When Cd₂Ni₃Ti₃Si (Amm2) is calculated with PBEsol, the mean distance from Si to its 12 nearest neighbours is 2.680 Å.